{"formula": "bare W(110)", "case": "surface W atom (bonded to 10 W, and to 2 F of the adsorbate; level with the adsorbate-free surface's top heavy atom) beside reacted SF6 (split into FS (on W) and 5 × F (on W)), coverage 0.88 per nm²", "xc": "r2SCAN on r2SCAN+rVV10 geometries", "remark": "other products may be lower", "atoms-in-molecules (AIM) charge on W in the ground state [e]": 0.39, "final-state partial charge on W from Bader analysis, including the charge of the core hole [e]": -0.12}